First-principles data

G0W0@r2SCAN gives Ba(IO3)2·H2O (C2/c) a calculated Eg (G0W0) of 6.29 eV.
G0W0@r2SCAN predicts that alpha-HfW2O8 has a calculated Eg (G0W0) of 6.33 eV.
G0W0@r2SCAN gives Sr2MoO5 (Pnma) a calculated Eg (G0W0) of 4.02 eV.
G0W0 for the filled bands (from r2SCAN, with r2SCAN's spin-orbit coupling) gives InNbO4 (P2/c) a calculated Eg (G0W0) of 5.13 eV, a G₀W₀ quasiparticle bandwidth of the highest group of valence bands of 5.85 eV and a calculated excess of Eg over the width of the uppermost valence manifold at the G0W0 level of -0.72 eV.
G0W0@r2SCAN predicts that BaGe2O5 (Cmce) has a calculated Eg (G0W0) of 4.70 eV.
G0W0@r2SCAN gives SrPbGeO4 (P2_12_12_1) a calculated Eg (G0W0) of 5.49 eV.
G0W0@r2SCAN predicts that Sm3ErO6 (Ia-3) (remark: 4f levels left out) has a calculated Eg (G0W0) of 5.62 eV.
G0W0@r2SCAN gives Ca2GeO4 (Pnma) a calculated Eg (G0W0) of 6.54 eV.